Task: estimate the r2SCAN on r2SCAN+rVV10 geometries result for one Ne atom in amorphous LaAlO3 (at one cell's lowest site, centred 2.5 Å from the nearest atom of the undisturbed glass, closest contact Ne to O 2.64 Å) (remark: not checked against measurements; a learned potential made the glass; a structure isn't fully relaxed; a lower site may be missing).
Answer: ΔE_sol (free gas → dissolved state, negative if exothermic) 0.43 eV

Q: What does RPBE//r2SCAN+rVV10 give for the reaction H2O(g) + H* → OH* + H2(g) (exchange with a surface group; the molecule's H atom bonds to the surface group's H atom, and the rest of the molecule stays on the surface) at a surface In atom on InN(0001):H (0.75 ML H coverage, 1.30 nm² surface cell) (remark: not checked against measurements)?
A: The activation energy from the adsorbed state is 0.63 eV, the apparent activation energy (TS relative to the separated reactants) is 0.07 eV and the Ea,rev (from adsorbed products) is 0.27 eV.